{"formula": "AuGaSTe", "sg": "R3m", "xc": "LDA", "computed energy gap [eV]": 0.00}
{"formula": "N4NbZr4", "sg": "#87", "xc": "PBEsol+DMFT", "computed energy gap [eV]": 0.00}
{"formula": "Fe4NbTa4V3", "sg": "#10", "xc": "HSE06", "computed energy gap [eV]": 0.00}
{"formula": "InLiPdZr", "sg": "#215", "xc": "HSE06", "computed energy gap [eV]": 0.00}
{"formula": "CsNaOsO4", "sg": "I-4", "case": "+2% uniaxial strain along [001]", "xc": "GLLB-SC", "computed energy gap [eV]": 2.18}
{"formula": "CdF6Tl2Zn", "sg": "#123", "case": "pressure: 3 GPa", "xc": "HSE06", "computed energy gap [eV]": 5.13}
{"formula": "Cd4PbS3Te2", "sg": "#8", "case": "at the lattice parameters of Cd4HgS3Te2", "xc": "LDA", "computed energy gap [eV]": 1.11}
{"formula": "TiV3Te8", "sg": "R-3m", "case": "spins parallel", "xc": "rVV10+SOC", "computed energy gap [eV]": 0.00}